DFT results

Compound; Space group; System; Functional; Remark; Result
N₂ bound to hydroxylated bixbyite-phase In₂O₃(111), areal density of bridging OH 3.4/nm²; -; non-dissociative adsorption, θ = 0.56 nm⁻²; r2SCAN+rVV10; not checked against measurements; adsorption energy (negative if bound) -0.21 eV
gas-phase formation of Ru(OH)₂Cl₂ and HCl from Ru(OH)Cl₃ and H₂O by protonolysis; -; -; PBE0-D3(BJ)//ωB97X-D3(BJ); "the same calculation in ωB97M-V missed its lab check on activation energies; the saddle lies below the separated products"; activation enthalpy at 298 K (from separated reactants, singlet path) -2.3 kJ/mol
interstitial H near the interface of SiO₂ on Si₀.₇₅Ge₀.₂₅(001) strained to Si; -; 0.6 Å into the amorphous SiO2 from interface 1, bonded to 1 Si at charge +1, bonded to 1 Si at charge -1, Fermi level at the VBM of Si0.75Ge0.25, against H2 molecules; DFT (r2SCAN); "one site in one model; includes a wider rearrangement of the stack; its rebonding leaves an atom further out short of a bond; not checked against measurements"; "formation energy (charge 0) 0.19 eV; formation energy (charge -1) 0.97 eV"
a-InZnO (In:Zn = 1:3); -; "13 non-hydroxyl O atoms (those within 4 Å of the defect) at interstitial H (charge -1; as a hydroxyl; nearest metals Zn at 2.5 Å, In at 2.5 Å, Zn at 2.6 Å, In at 2.7 Å and Zn at 2.7 Å)"; DFT (r2SCAN); "not checked against measurements; a learned potential made the glass; it may ionize in a larger cell; metals trap two of the electrons, and in HSE06 such forms are almost never as stable as charge +1; without the cell's charged background, about 0.2 eV higher per unit of positive charge"; mean initial-state O 1s binding-energy shift (relative to the same atoms without the defect) -0.01 eV
sapphire (Al₂O₃); -; La-Ge pair (La(Al)–Ge(Al)), lowest-energy structure taken separately for each charge; DD-r2SCAN; not checked against measurements; "relaxation volume (charge +1, Fermi level at the valence band top) 18.9 Å³; relaxation volume (charge +1, Fermi level at the conduction band bottom) 26.9 Å³; slope of the formation energy with tensile biaxial strain in the (001) plane (charge +1, Fermi level at the valence band top) -592 meV/%; slope of the formation energy with tensile strain under uniaxial stress along [100] (charge +1, Fermi level at the valence band top) -209 meV/%"
HCOOH* → HCO* + OH* elementary step on ruthenium (101̄5) with 1.2 1,3-cyclohexadiene molecules per square nanometre; -; 1.69 nm² cell, chd: 1,3-cyclohexadiene; optB88-vdW//rev-vdW-DF2; the same calculation in rev-vdW-DF2 missed its lab check on clean surfaces' barriers; "activation barrier from the adsorbed reactant 0.40 eV; reverse activation barrier from the separately adsorbed products 1.06 eV"
unsaturated bond on a Si atom bonded to three other Si atoms, close to the interface of HfO₂ on Si(001); -; 0.7 Å into the Si from interface 2, the lower (001) face of Si against HfO2, total charge 0, reaction: Si• + HF → Si-F + H; HISS + transition-state theory with a kT/h prefactor; "one path at one site in one model; the released atom ends up bonded, not free; more than one step, with one saddle converged; a carrier stays in the bands, so the reacting atoms have another charge; not checked against measurements"; "log10 of the zero-point-corrected reverse rate per second (at 125 °C) -2.3; log10 of the zero-point-corrected reverse rate per second (at 400 °C) 4.2"
Mo3Al; Pm-3n; free-standing 1.42 nm thick (100) film, 11 atomic layers, both faces Al/Mo-terminated, 300 K, current along the less conductive in-plane <100> axis; PBEsol + non-self-consistent spin-orbit coupling on rescaled r2SCAN geometries; not checked against measurements; "ballistic conductance per width 9.49 G₀/nm; ballistic conductance per cross-sectional area 0.520 ×10¹⁵ S/m²; ratio to the bulk's ballistic conductance per area 0.939; ratio to the bulk's conductivity (at the same constant relaxation time) 0.699"
SnF₄(001); -; ligand transfer F* + HCl → Cl* + HF, which hands Cl to a top Sn atom (originally bonded to 6 F), lateral cell area of 1.65 nm²; rev-vdW-DF2//r2SCAN+rVV10; not checked against measurements; "adsorption energy before reaction (negative if bound) -0.18 eV; reaction energy (from the separated reactants to the separated products) -0.33 eV"
the reaction SiHCl3* → SiCl3* + H* on Si-terminated MnP-type RhSi(011) (axes b < a < c) precovered with 10.1 F per nm²; -; 1.58 nm² cell; rev-vdW-DF2; "this method missed its lab check on clean surfaces' barriers; the layer has a lower arrangement that the search missed; the surface itself rearranges; counts from the reactant's rearranged layer; the top may be too high, as its layer is in a higher form than the reactant's; may include a further rebuilding of the surface; it binds differently on the clean surface"; energy of the transition state less that on the clean surface, both relative to the gas 0.71 eV
rock-salt PbSe; -; Zr-on-Pb substitution (Zr(Pb)), using elemental reference phases for the atomic chemical potentials; hybrid DFT (HSE06); "a hybrid suits this metal reservoir poorly; not checked against measurements"; "formation energy with Fermi level in mid gap -2.52 eV; most stable charge with Fermi level in mid gap 2 e; formation energy with Fermi level at valence band top (charge +2) -3.24 eV"
zinc-blende BN; -; Mg-on-B substitution (Mg(B)), charge +1, spin 1, about C3v symmetry, nucleus: B with 4 N at 1.53 to 1.57 Å, 1.53 Å from the atom with the most spin, mean of 6 alike; hybrid DFT (HSE06); "probably depends on the cell's size; in a test radical the isotropic part was over 25% off the all-electron value"; "isotropic ¹¹B hyperfine coupling a -7.11 MHz; axial ¹¹B hyperfine coupling b (A∥ = a + 2b) 0.75 MHz"
HfSiO₄; I4₁/amd; Si-Al pair (Si(Hf)–Al(Si)), lowest-energy structure taken separately for each charge; hybrid DFT (HSE06); not checked against measurements; "relaxation volume (charge -2, Fermi level at the valence band top) 8.9 Å³; relaxation volume (charge -2, Fermi level at the conduction band bottom) 1.0 Å³"
clean wz-ZnO(101̄0) surface; -; "surface Zn atom (bonded to 2 O, and to Cl of the adsorbate; 0.1 Å above the adsorbate-free surface's top heavy atom) beside the adsorbed product of the step TiCl3* → TiCl2* + Cl* (earlier: TiCl4 dissociates at its bond to Cl), areal coverage of 0.75 per square nanometer"; r2SCAN ΔSCF on r2SCAN+rVV10 geometries; "its lab check passed, but had no case like this; the product may have lower forms"; "core-level Zn 2p3/2 binding-energy shift (relative to the substrate's own line) 1.52 eV; initial-state part of the Zn 2p3/2 shift (relative to the substrate's own line) 1.56 eV; final-state (screening) part of the Zn 2p3/2 shift (relative to the substrate's own line) -0.04 eV"
bare monoclinic-phase ZrO₂ (1̄11) substrate; -; "C atom (bonded to 2 H and 2 C; one of 2 alike) of intact adsorbed BuSH, areal coverage of 0.75 per square nanometer"; HSE06 ΔSCF on r2SCAN+rVV10 geometries; "not checked against measurements; at best metastable, as a reacted form is lower"; core-level C 1s binding-energy shift (relative to C bonded to 2 H and 2 C in gaseous BuSH, the lower in binding energy of 2 such) -0.78 eV
Ge; Fd3̄m; ordered alloy with Bi substituting for 1 of 16 Ge atoms, Ge₁₅Bi (F4̄3m), uncharged cell; DFT (PBEsol); -; mean lattice constant a (of the host's cell) 5.780 Å
cubic ZnS (F-43m) with In on 3.12% of the Zn sites (8.0×10²⁰ cm⁻³); -; periodic array of neutral dopants, at the undoped r2SCAN lattice, no spin-orbit coupling; TASK on r2SCAN geometries; "not checked against measurements; one dopant per cell can't show mixed charge states"; number of free carriers per dopant in the host's bands 0.00
reactant adduct in the vapor-phase protolysis step Nb(OH)₂Cl₃ + H₂O → Nb(OH)₃Cl₂ + HCl; -; multiplicity: singlet; PW6B95-D3(BJ)//ωB97X-D3(BJ); not checked against measurements; enthalpy at 298 K relative to the separated reactants -60.1 kJ/mol
silicon-rich a-SiN:H ([H] = 13 at.%, cell composition Si₅₂N₅₆H₁₆); -; reaction Si-H + H2 → Si-H + H2 of one molecule with one Si-H bond, at one 1.5 Å bond picked for a low transition state, with the attacked Si bonded to 1 H, 1 N and 2 Si, and the leaving H to 1 Si; r2SCAN+rVV10; "the glass is a bond-switching model; an exchange, so it measures only a rearrangement of the glass; the search may have missed a lower form"; zero-point correction to the reaction energy (from the free gas and the empty glass, with the by-product removed to the gas) 0.00 eV
Si₂N₂O; Cmc2₁; Cu-on-Si substitution (Cu(Si)), overall spin moment 3 μB when the defect charge is 0, 2 μB when it is -1; DFT (r2SCAN); such energies were too low in their lab check; "vertical emission energy if radiative (electron capture at charge 0) 4.09 eV; vertical photoionization energy (electron release from charge -1) 5.24 eV; vertical emission energy if radiative (hole capture at charge -1) 0.39 eV; vertical photoionization energy (hole release from charge 0) 1.53 eV"
Si₂H₆* splitting into 2 SiH₃* on Si-terminated TaSi₂(101̄2) precovered with 15.7 F per nm²; -; simulation cell of 1.53 nm² in the surface plane; r2SCAN+rVV10//rev-vdW-DF2; "the same calculation in rev-vdW-DF2 missed its lab check on clean surfaces' barriers; the layer has a lower arrangement that the search missed; the barrier may be too high, as the path starts above the reactants' lowest state; the surface itself rearranges; counts from the reactant's rearranged layer; the top may be too high, as its layer is in a higher form than the reactant's; the search may have missed a lower arrangement of the layer; may include a further rebuilding of the surface; a lower path, on which other bonds change too, may exist"; energy of the transition state relative to the gas-phase reactant 1.26 eV
an N vacancy near the interface of Al2SiO5 on GaN(0001); -; 3.5 Å into the GaN from interface 2, the N face, (000-1), of GaN against Al2SiO5, at a site bonded to 4 Ga; hybrid DFT (HSE06); "one site in one model; this method missed its lab check"; effective correlation energy U (charge 0) -0.29 eV
low-density amorphous InGaZnO₄ (4.75 g/cm³) with one O atom replaced by Cl; -; O site originally coordinated by Zn (2.06 Å) and two In (2.07 and 2.09 Å); DD-PBE0; "a learned potential made the glass; not checked against measurements; one site in one model; includes a lasting rearrangement of the glass"; reaction energy of filling the O vacancy (negative if favourable) (from ½Cl2, charge 0 when empty and +1 when filled, Fermi level at the conduction band minimum) -0.79 eV
the gas-phase protolysis WO2(NH2)Cl + NH3 → WO2(NH2)2 + HCl; -; -; ωB97M-V//ωB97X-D3(BJ); this method missed its lab check on transition metals' reaction enthalpies; "reaction enthalpy at 298 K 50.1 kJ/mol; Gibbs energy of reaction at 100 °C and 1 bar 52.5 kJ/mol; Gibbs energy of reaction at 200 °C and 1 bar 52.8 kJ/mol; Gibbs energy of reaction at 300 °C and 1 bar 52.9 kJ/mol; Gibbs energy of reaction at 400 °C and 1 bar 52.8 kJ/mol"
reaction Ir(C2H4)2(Cp)* + H* → Ir(C2H4)2* + CpH* on Ir(211); -; -; harmonic transition-state theory on r2SCAN+rVV10//rev-vdW-DF2; "the same calculation in rev-vdW-DF2 missed its lab check on barriers; a lower path, on which other bonds change too, may exist; the path's real top is probably higher; only an estimate, as no saddle converged"; log10 of the backward rate constant in s⁻¹ (300 °C, per site at unit coverages) -8.3
AlMeCl2 adsorbed on bare monoclinic HfO2(-111); -; coverage 0.76 per nm², intact; r2SCAN+rVV10; -; "shortest bond from adsorbate Cl to surface Hf 2.72 Å; shortest bond from adsorbate Al to surface O 1.75 Å; largest change in Al-Cl bond length on adsorption 0.157 Å; largest change in Al-C bond length on adsorption 0.008 Å; largest change in C-H bond length on adsorption 0.004 Å"
amorphous In-Ga-Zn oxide (In:Ga:Zn = 1:1:2); -; O atom (bonded to 4 Zn at 1.90 to 2.02 Å), defect-free, quenched sample 8; r2SCAN with semicore states; "such values missed their lab check; a learned potential made the glass"; quadrupole coupling C_Q of ¹⁷O 3.16 MHz
the reaction Al(CH3CH(CH2)CH3)2(Me-amd)* → Al(CH3CH(CH2)CH3)(Me-amd)* + CH3CH(CH2)CH3* on Al/Cu-terminated η2-CuAl(001) (axes b < c < a); -; Me-amd: N,N'-dimethylacetamidinate; r2SCAN+rVV10//rev-vdW-DF2; this method puts whole depositions too far uphill; reaction energy (each species adsorbed separately) -1.02 eV
a-InZnO (In:Zn = 1:2); -; O atom (neighbours Zn at 1.96 Å (which has 4 O), Zn at 2.05 Å (4 O), In at 2.22 Å (6 O), In at 2.24 Å (5 O)), melt-quench model no. 1, without defects, 1 eV smearing, energy calibration from the experimental ZnO peak position; r2SCAN with half a core hole; "not checked against measurements; a learned potential made the glass"; "peak cross-section of the O K-edge absorption (1st of 2 peaks) 0.80 Mb; peak cross-section of the O K-edge absorption (2nd of 2 peaks) 1.00 Mb"
SiH₃CH₃ on PtSi(011) (axes b < a < c), Si termination, precovered with 7.6 F per nm²; -; simulation cell of 1.58 nm² in the surface plane; rev-vdW-DF2; "this method missed its lab check on clean surfaces; the surface itself rearranges; the layer rearranges into a lower form than its reference; it may split as it lands; the layer has a lower arrangement that the search missed; may include a further rebuilding of the surface"; adsorption energy (negative if bound) -0.49 eV
H-terminated GaN(0001); -; "reaction Zn(C2H5)2(g) + H* → ZnC2H5* + C2H6(g) (exchange with a surface group; the molecule's C atom bonds to the surface group's H atom, and the rest of the molecule stays on the surface) at a surface Ga atom, H coverage of 3/4 monolayer, surface supercell of 1.05 nm²"; RPBE//r2SCAN+rVV10; not checked against measurements; "adsorption energy before reaction (negative if bound) 0.20 eV; reaction energy (from the separated reactants to the separated products) -0.80 eV"
P on Si's site with added H near the interface of nitrided SiO2 on the polar faces of 4H-SiC; -; interface 1 of nitrided SiO₂ on Si-face 4H-SiC (0001), 0.7 Å into the 4H-SiC; DFT (r2SCAN); "one site in one model; shallow levels aren't counted"; "stable charge with the Fermi level at the VBM of 4H-SiC 2 e; stable charge with the Fermi level at the CBM of 4H-SiC 0.00 e"